Computed values

the gas-phase reaction HfCpCl3 + cyclo[NHSiH2NHSiH2] → Hf(cyclo[NSiH2NHSiH2])Cl3 + CpH, second reactant: a molecular model of a silazane ring of two Si; surface modeled: silicon nitride by ωB97M-V//ωB97X-D3(BJ) → Eckart tunneling factor at the highest transition state (100 °C) 3.1, Eckart tunneling factor at the highest transition state (200 °C) 1.9, Eckart tunneling factor at the highest transition state (300 °C) 1.6, Eckart tunneling factor at the highest transition state (400 °C) 1.4